First-principles data

## (-111)-oriented monoclinic HfO2 after surface hydroxylation (2.3 × 10¹⁴ terminal and 2.3 × 10¹⁴ bridging OH groups/cm²), surface O atom (bonded to H and Hf, and to Si of the adsorbate; 0.2 Å above the adsorbate-free surface's top heavy atom) beside intact adsorbed SiMe2Cl2, at a coverage of 0.76/nm²
r2SCAN on r2SCAN+rVV10 geometries results
remark: partly dissociated, with a bond stretched by over 18%; at best metastable, as a reacted form is lower
ground-state Bader charge of O: -1.48 e
net Bader charge of the core-ionized oxygen atom, core-hole charge included: -0.94 e

## surface-hydroxylated (0001) α-Al2O3 (areal density of bridging OH = 15.3 nm⁻²), surface O atom (bonded to H and 2 Al, and to W of the adsorbate; donating 2 H bonds to O; level with the adsorbate-free surface's top heavy atom) beside the adsorbed product of the step O-H* + O-WF5* → (O)2WF4* + HF (earlier: WF6 binds at O-H and loses F as HF), at a coverage of 0.73/nm²
r2SCAN on r2SCAN+rVV10 geometries results
remark: the product may have lower forms
ground-state Bader charge of O: -1.45 e
net Bader charge of the core-ionized oxygen atom, core-hole charge included: -0.92 e